Calculated properties

1. R3m-phase InGaZnO4 doped on the Zn site at Ce/(Ce + Zn) = 11.1 at.% (1.4×10²¹ Ce atoms/cm³), crystal with Ga and Zn in separate layers, periodic array of neutral dopants, at the undoped r2SCAN lattice, no spin-orbit coupling: TASK on r²SCAN geometries (remark: the same calculation in HSE06 missed its lab check; the Fermi level is uncertain) Fermi energy measured from the top of the valence band 4.064 eV, optical band gap widening 1.406 eV
2. amorphous Ga-Zn-O with Ga:Zn = 1:1, Zn atom (with a share of the trapped electrons; neighbours O at 1.93, 2.01 and 2.05 Å; nearest metal Ga at 2.50 Å; 2.74 Å from the defect) at interstitial H (charge -1; as a hydroxyl; nearest metals Zn at 2.4 Å, Zn at 2.4 Å, Zn at 2.6 Å, Zn at 2.7 Å and Zn at 3.2 Å): r2SCAN meta-GGA (remark: a learned potential made the glass; metals trap two of the electrons; includes a lasting rearrangement of the glass) Δn_s in the atomic sphere relative to the same atom without the defect 0.05
3. monoclinic hafnium(IV) oxide, hafnium-site osmium, charge -3, spin 1/2, about C1 symmetry, nucleus: Hf with 7 O at 2.06 to 2.32 Å and 1 Os at 2.62 Å, 2.62 Å from the atom with the most spin: PBEsol on HSE06 geometries (remark: this charge is never the stable one) site spin magnetisation (Voronoi-cell integration) -0.021 electrons
4. reaction Co(iPr-dad)2* → Co(CH3CH(CH3)NCHCNCH(CH3)CH3)(iPr-dad)* + H* on Si-terminated CoSi2(111) precovered with 4.0 CH3 per nm², 1.49 nm² cell, iPr-dad: 1,4-diisopropyl-1,4-diazabutadiene: optB88-vdW//rev-vdW-DF2 (remark: the same calculation in rev-vdW-DF2 missed its lab check on clean surfaces' barriers; the layer rearranges into a higher form than its reference, and a lower one may exist; any barrier to entering the layer is left out) energy of the activated complex relative to the reactant in the gas phase -0.53 eV
5. the reaction Si2Cl6* → SiCl2SiCl3* + Cl* on Co/Si-terminated CoSi(100) precovered with 20.5 Co per nm², 1.17 nm² cell: rev-vdW-DF2 (remark: further bonds break past the saddle) silicon-chlorine distance in the activated complex (bond being broken) 2.21 Å, abs(ν_imag) at the TS, rigid slab 103 cm⁻¹, net QTAIM charge on the adsorbate in the transition state -0.32 e, ZPE correction to the forward barrier -0.02 eV
6. N at a subsurface interstitial site of Si-terminated tetragonal WSi2(112), the most weakly bound atom of an adsorbed layer of 9.7 N atoms/nm² (8 per cell), with the others left on the surface, most stable site up to 2.15 Å deep: rev-vdW-DF2 (remark: the layer reconstructs the surface, and other reconstructions may be lower) frozen-host frequency of the lowest-lying of the three vibrational modes of the nitrogen atom 428 cm⁻¹, median of the three nitrogen vibration frequencies in the rigid-lattice approximation 531 cm⁻¹, highest of the three N normal-mode frequencies in a rigid host 693 cm⁻¹
7. 2H-aluminium nitride, aluminum-site germanium neighboring aluminum-site calcium, charge -1, spin 1/2, about C1 symmetry, nucleus: N with 3 Al at 1.88 to 1.90 Å and 1 Ge at 2.00 Å, 2.0 Å from the atom with the most spin: DD-PBE0 on HSE06 geometries (remark: this charge is never the stable one) ¹⁴N isotropic hyperfine coupling constant 73.5 MHz, nitrogen-14 anisotropic hyperfine parameter (A∥ − a)/2 6.25 MHz, ¹⁴N NQCC 1.45 MHz, site spin magnetisation (Voronoi-cell integration) 0.143 electrons
8. amorphous In-Ga-O with In:Ga = 2:1, O atom (bonded to 1 In and 2 Ga; 2.59 Å from the defect) at interstitial H (charge -1; as H on metal; nearest metals In at 1.8 Å, In at 2.3 Å, Ga at 2.5 Å, In at 3.2 Å and Ga at 3.5 Å): r2SCAN meta-GGA (remark: not checked against measurements; a learned potential made the glass; usually not the lowest form at this charge; without the cell's charged background, about 0.2 eV higher per unit of positive charge; with the core hole its sign may differ) initial-state contribution to the O 1s binding energy shift from the average over O atoms in the defect-free film -0.31 eV, defect-induced initial-state shift in the O 1s binding energy of the same atom -0.12 eV